First-principles data

1. rubidium iron chloride (Rb5Fe3Cl12) (space group P1, triclinic): r2SCAN+U+rVV10 ΔH_f -1.72 eV/atom
2. hafnium titanium carbide (HfTi8C) (space group Cmmm, orthorhombic): r2SCAN calculated density 5.74 g/cc, energy relative to competing phases 52 meV atom⁻¹, atomisation energy per atom 5.32 eV/atom, electronic density of states at the Fermi level N(E_F) 0.58 per eV per atom
3. BiZnO2Cl (space group P4mm, tetragonal): HSE06+D3 computed direct band gap 4.23 eV, computed band gap with SOC 3.15 eV, calculated density 6.55 g/cc, energy relative to competing phases 45 meV atom⁻¹
4. zirconium vanadium fluoride (Zr2V3F15) (space group P2/m, monoclinic): r2SCAN+U computed electronic band gap 0.29 eV